Simulation summary

crystal; symmetry; method; direction-averaged hole mass m_h (harmonic mean) [mₑ]; G_H [GPa]; E_VRH [GPa]; C11 [GPa]; C12 [GPa]
LaPdSb; F-43m, cubic; r2SCAN meta-GGA; 0.175; 34.91; 91.82; 144.8; 51.89